DFT results

formula; case; method; remark; intrinsic-atomic-orbital (IAO) charge of Ga (ground state) [e]
a-Al2O3 on a-In3GaZn2O8; "Ga atom (bonded to 4 O at 1.81 to 1.87 Å; 3.4 Å from the defect's centre; 0.2 Å into the amorphous In3GaZn2O8 from the interface) at an O vacancy with added NH (charge +3; spin moment 1 μB; 1.0 Å into the amorphous In3GaZn2O8 from the interface) in a stack"; hybrid DFT (HSE06); "one small model of the interface; includes a wider rearrangement of the stack; atoms move off their sites"; 1.13
pseudomorphic Al0.25Ga0.75N on GaN(0001); "Ga atom (bonded to 1 H at 1.67 Å and 3 N at 1.92 to 1.93 Å; bonded to the added H; 0.9 Å into the GaN from the interface at the Ga face (0001) of GaN) at an N vacancy with added H (charge 0; 0.9 Å into the GaN from the interface at the Ga face (0001) of GaN) in a stack"; hybrid DFT (HSE06); "one small model of the interface; the alloy is an ordered stand-in"; 0.79
fully strained Al0.25Ga0.75As epilayer on GaAs(001); "Ga atom (bonded to 1 Ga at 2.37 Å and 3 As at 2.48 to 2.50 Å; bonded to the added Ga; 6.3 Å into the Al0.25Ga0.75As from the interface) at Ga on As's site (charge -2; 5.0 Å into the Al0.25Ga0.75As from the interface) in a stack"; hybrid DFT (HSE06); "one small model of the interface; the alloy is an ordered stand-in"; 0.02
SiO2/GaN (polar faces); "Ga atom (bonded to 1 F at 1.78 Å and 3 N at 1.93 to 1.95 Å; bonded to the added F; 0.8 Å into the GaN from the interface at the Ga face (0001) of GaN) at a Ga dangling bond (backed by three N) with added F (charge 0; at the interface at the Ga face (0001) of GaN) in a stack"; hybrid DFT (HSE06); one small model of the interface; 1.00
Si3N4 on the polar faces of GaN; "Ga atom (bonded to 3 N at 1.92 to 1.93 Å; 2.0 Å from the defect's centre; 5.9 Å into the GaN from the interface at the Ga face (0001) of GaN) at an N vacancy (charge +1; 6.0 Å into the GaN from the interface at the N face (000-1) of GaN) in a stack"; hybrid DFT (HSE06); one small model of the interface; 0.71